Simulation summary

| formula | space group | system | functional | remark | result |
|---|---|---|---|---|---|
| HfO2 | Pca21 | Si on Hf's site next to a vacancy of O, charge +1, spin 1/2, on the O site with 4 Hf at a mean 2.18 Å, about C1 symmetry, nucleus: Hf with 6 O at 2.05 to 2.24 Å, 3.37 Å from the atom with the most spin | DD-PBE0 on HSE06 geometries | hardly checked against measurements for such a metal; the electron may be partly the host's own; the orbital term is left out, and may be large; the isotropic part lacks core polarization | isotropic hyperfine coupling constant of ¹⁷⁷Hf 22.2 MHz; dipolar ¹⁷⁷Hf hyperfine coupling constant T (A∥ = a_iso + 2T) 7.41 MHz |
| α-cristobalite SiO2(101) with 4.9 single silanols per nm² | - | reaction O-SiH(NMe2)2* + Me2NNH2 → O-SiH(NMe2)(NHNMe2)* + HNMe2 (co-reactant's ligand exchange; following O-H* + SiH(NMe2)3 → O-SiH(NMe2)2* + HNMe2; the grafted Si is bonded to one O of the surface), 1.63 nm² cell | rev-vdW-DF2//r2SCAN+rVV10 | not checked against measurements | E_ads before reaction (negative = bound) -1.04 eV; energy of reaction ΔEr (reactants and products both separated) 0.02 eV; overall reaction energy at the most favourable site found (isolated reactants → isolated products) -0.17 eV; reaction energy ΔEr before product desorption, referenced to the separated reactants -0.67 eV; ΔE for desorption of the volatile product 0.70 eV |